Computed values

* tetragonal ordered In₀.₅Al₀.₅P in P4̄m2, interstitial As atom: DFT-HSE06 d_NN(As–P) at q = +3 2.40 Å, d_NN(As–P) at q = +1 2.31 Å, d_NN(As–P) at q = 0 2.27 Å, d_NN(As–Al) at q = -1 2.32 Å